{"formula": "AgICl2", "sg": "C2/m, #12", "xc": "r2SCAN+D4", "calculated density [g cm⁻³]": 4.59, "energy above the lowest-energy combination of other phases [meV per atom]": 26}
{"formula": "TlPb3S3F", "sg": "P3m1", "xc": "r2SCAN+rVV10", "calculated density [g cm⁻³]": 7.80, "atomization energy per atom [eV/atom]": 3.67}
{"formula": "NbSbO4", "sg": "C2/c, #15", "measured": "NbSbO4 (stibiocolumbite, Pna21): density 5.68 g/cm³", "xc": "DFT (r2SCAN)", "calculated density [g cm⁻³]": 5.61, "energy above the lowest-energy combination of other phases [meV per atom]": 15, "atomization energy per atom [eV/atom]": 5.68}
{"formula": "MgTe3", "sg": "Im-3m, #229", "xc": "DFT (r2SCAN)", "calculated density [g cm⁻³]": 5.67, "energy above the lowest-energy combination of other phases [meV per atom]": 139, "atomization energy per atom [eV/atom]": 2.53, "electronic density of states at the Fermi level N(EF) [per eV per atom]": 0.29}
{"formula": "rubidium fluoroborate", "sg": "F-43m, #216", "xc": "DFT (r2SCAN)", "calculated density [g cm⁻³]": 2.88, "energy above the lowest-energy combination of other phases [meV per atom]": 35, "atomization energy per atom [eV/atom]": 4.96}
{"formula": "LiTlTeO3", "sg": "R3m, #160", "xc": "DFT (r2SCAN)", "calculated density [g cm⁻³]": 5.86, "energy above the lowest-energy combination of other phases [meV per atom]": 118, "atomization energy per atom [eV/atom]": 3.67}
{"formula": "NaAl5Ge", "sg": "Cmcm, #63", "xc": "r2SCAN+rVV10", "calculated density [g cm⁻³]": 2.76, "energy above the lowest-energy combination of other phases [meV per atom]": 122, "atomization energy per atom [eV/atom]": 3.40, "electronic density of states at the Fermi level N(EF) [per eV per atom]": 0.29}
{"formula": "Sc2CuH", "sg": "I-4m2, #119", "xc": "DFT (r2SCAN)", "calculated density [g cm⁻³]": 4.26, "energy above the lowest-energy combination of other phases [meV per atom]": 47, "atomization energy per atom [eV/atom]": 3.95, "electronic density of states at the Fermi level N(EF) [per eV per atom]": 0.54}